[transition-state theory on HSE06-D3(BJ)//r²SCAN+rVV10] amorphous HfO2 with 6.7 OH per 100 Å² of surface, reaction OH* + Hhfac → hfac* + H2O (Hhfac = hexafluoroacetylacetone (enol)), 1.19 nm² cell, gas at 10 Pa (remark: r2SCAN+rVV10 missed its lab check on sticking probabilities; one patch of a glass that a learned potential made; other bonds change too; with estimated vibrations): log10(r_net / s⁻¹) per site at 150 °C, competing reactions neglected = 4.2, log10(r_net / s⁻¹) per site at 250 °C, competing reactions neglected = 4.0, log10(r_net / s⁻¹) per site at 350 °C, competing reactions neglected = 2.7, log10(r_net / s⁻¹) per site at 450 °C, competing reactions neglected = 2.4
[transition-state theory on ωB97M-V//r²SCAN+rVV10] amorphous SiO2 with 4.1 OH per 100 Å² of surface, reaction W(CO)6 → W(CO)5* + CO at a full inhibitor layer of (dimethylamino)trimethylsilane (bound by SiMe3(NMe2) + H* → SiC3H9* + C2H7N; 2.8 per nm²), 1.45 nm² cell, gas at 10 Pa (remark: not checked against measurements; an unconfirmed saddle; one patch of a glass that a learned potential made; the slab has a lower form; with estimated vibrations): log10(r_net / s⁻¹) per site at 150 °C, competing reactions neglected = -17.0, log10(r_net / s⁻¹) per site at 250 °C, competing reactions neglected = -13.9, log10(r_net / s⁻¹) per site at 350 °C, competing reactions neglected = -11.8